{"formula": "isolated neutral Li–Y atom pair", "case": "lowest potential curve found, separated-atom asymptote set to zero", "xc": "scalar-relativistic r2SCAN", "remark": "not checked against measurements", "interaction energy (0.35 Å apart) [eV]": 752.3, "interaction energy (0.4 Å apart) [eV]": 547.3, "interaction energy (0.45 Å apart) [eV]": 402.7, "interaction energy (0.5 Å apart) [eV]": 300.7, "interaction energy (0.6 Å apart) [eV]": 176.8, "interaction energy (0.7 Å apart) [eV]": 111.0}